Compound & Space group & Functional & Formation energy [eV atom⁻¹] \\
\hline
InB3N4 & Pmm2 & rev-vdW-DF2 & -0.2 \\
ordered Hf$_{0.375}$Ti$_{0.625}$N & Pmmm & DFT-PBE & -1.7 \\
ordered Sr$_{0.5}$Ca$_{0.5}$HfO$_{3}$ & I$\bar{4}$2m & DFT-r2SCAN & -3.7 \\
KScTi$_{2}$O$_{6}$ & P4/mmm & DFT-r2SCAN & -3.1 \\